Calculated properties

We ran transition-state theory on HSE06-D3(BJ)//r²SCAN+rVV10 on the reaction Ru(tmm)(CO)3 → RuC7H6O3(CH3)* (in which the surface's Si-C bond parts, with what it took from the surface in brackets; Ru(tmm)(CO)3 = tricarbonyl(trimethylenemethane)ruthenium) on Si-CH3-terminated amorphous SiO2 (4.1 groups per nm²) (supercell area 1.45 nm², p_gas = 10 Pa) (remark: r2SCAN+rVV10 missed its lab check on sticking probabilities; may include the release of crowding strain; one patch of a glass that a learned potential made; the saddle may be that of another motion; the slab may have a lower form; with estimated vibrations) and found that its base-10 logarithm of the per-site net rate in s⁻¹ at 150 °C, assuming no competing reactions is -34.5, its base-10 logarithm of the per-site net rate in s⁻¹ at 250 °C, assuming no competing reactions is -27.6, its base-10 logarithm of the per-site net rate in s⁻¹ at 350 °C, assuming no competing reactions is -22.8 and its base-10 logarithm of the per-site net rate in s⁻¹ at 450 °C, assuming no competing reactions is -19.4.
When the reaction N-H* + MoCl5 → N-MoCl4* + HCl at a full inhibitor layer of 1,2-ethanedithiol (bound by ethanedithiol + NH2* → C2H5S2* + NH3; 3.4 per nm²), less one molecule per cell, on amorphous Si3N4 surface with 4.3 NH2 nm⁻² and 4.3 NH nm⁻² (supercell area 1.16 nm², p_gas = 10 Pa) is calculated with transition-state theory on r²SCAN+rVV10 (remark: not checked against measurements; an unconfirmed saddle; its edge-sharing tetrahedra may be unusually reactive; one patch of a glass that a learned potential made; the reference layer relaxed to a lower form; the separated products may be too high; the slab has a lower form; with estimated vibrations), the base-10 logarithm of the per-site net rate in s⁻¹ at 250 °C, assuming no competing reactions is -2.4, the base-10 logarithm of the per-site net rate in s⁻¹ at 400 °C, assuming no competing reactions is -2.3 and the base-10 logarithm of the per-site net rate in s⁻¹ at 550 °C, assuming no competing reactions is -2.2.
When the reaction BuSH → SBu* + H* (by S-H scission; BuSH = butanethiol) on amine-functionalized monoclinic HfO2(001) bearing 3.8 bridging NH2 and 3.8 bridging OH groups per square nanometer (supercell area 1.06 nm², p_gas = 10 Pa) is calculated with transition-state theory on ωB97M-V//r²SCAN+rVV10 (remark: r2SCAN+rVV10 missed its lab check on sticking probabilities; the product can fall back, so it assumes a further step that takes 1 s; the slab has a lower form; with estimated vibrations), the base-10 logarithm of the per-site net rate in s⁻¹ at 150 °C, assuming no competing reactions is -4.8, the base-10 logarithm of the per-site net rate in s⁻¹ at 250 °C, assuming no competing reactions is -6.6, the base-10 logarithm of the per-site net rate in s⁻¹ at 350 °C, assuming no competing reactions is -7.8 and the base-10 logarithm of the per-site net rate in s⁻¹ at 450 °C, assuming no competing reactions is -8.7.
We ran transition-state theory on r²SCAN+rVV10 on the reaction HfCp(NMe2)3 → Hf(NMe2)3* + C5H5* (HfCp(NMe2)3 = (cyclopentadienyl)tris(dimethylamido)hafnium) on Ru(0001) at full monolayer H* coverage on fcc sites (supercell area 1.01 nm², p_gas = 10 Pa) (remark: this method missed its lab check on sticking probabilities; a lower, reacted state exists; another reaction may be faster; crowded by its periodic images; the product can fall back, so it assumes a further step that takes 1 s; with estimated vibrations) and found that its base-10 logarithm of the per-site net rate in s⁻¹ at 150 °C, assuming no competing reactions is -14.8, its base-10 logarithm of the per-site net rate in s⁻¹ at 250 °C, assuming no competing reactions is -15.0, its base-10 logarithm of the per-site net rate in s⁻¹ at 350 °C, assuming no competing reactions is -15.0 and its base-10 logarithm of the per-site net rate in s⁻¹ at 450 °C, assuming no competing reactions is -15.1.